| compound | symmetry | method | frequency ω of the strongest infrared-active mode [cm⁻¹] | band strength A of the most intense IR absorption [km/mol] | ΣI_IR [km/mol] | largest ωLO among the polar modes [cm⁻¹] |
|---|---|---|---|---|---|---|
| Mn1 Mo1 O6 Ta1 | P42nm, no. 102 | r2SCAN+U and HSE06 | 492 | 4596 | 16399 | 843 |